TPSS gives TiWCu2Ge4 (P4mm) (remark: doubtful: it includes the strain energy of another functional's geometry) an E_f of -0.14 eV per atom.
PBEsol+D3(BJ) gives MgLiCuSnSe4 (I-4, No. 82) an E_f of -0.66 eV per atom.
DFT-HSE06 gives SrRh2SiAs (I4mm) an E_f of -1.03 eV per atom.
PET-OMat-S (machine-learned potential) gives TlSeS (P21/c, No. 14) an E_f of -0.02 eV per atom.
DFT-PBEsol gives schiavinatoite (BNbO4) an E_f of -2.72 eV per atom.
DFT-PBEsol predicts that TaNb2Ru (F-43m) has an E_f of -0.24 eV per atom.
DFT-HSE06 predicts that CsZn2GaSe4 (I222, No. 23) has an E_f of -0.81 eV per atom.
r2SCAN+D3(BJ) predicts that In2BiSbSe4Te2 (Cm) has an E_f of -0.46 eV per atom.
DFT-PBEsol gives Y6In3PN2 (C2/m) an E_f of -1.09 eV per atom.
r2SCAN+D3(BJ) predicts that r-BS (R-3m) has an E_f of -0.54 eV per atom.
DFT-PBEsol predicts that Sr2IrH5 (I4mm, No. 107) has an E_f of -0.64 eV per atom.
DFT-PBEsol gives CuZn2Al (I-4m2, No. 119) an E_f of -0.03 eV per atom.
AM05 predicts that Mg2YPd2 (I4/mmm, No. 139) has an E_f of -0.56 eV per atom.
rVV10+SOC gives CsY2TlSe4 (P-6m2, No. 187) an E_f of -1.58 eV per atom.
DFT (LDA) predicts that KRhS2 (P-3m1, No. 164) (remark: doubtful: it includes the strain energy of another functional's geometry) has an E_f of -0.93 eV per atom.
DFT-r2SCAN predicts that La2PtPd (Fm-3m, No. 225) has an E_f of -0.99 eV per atom.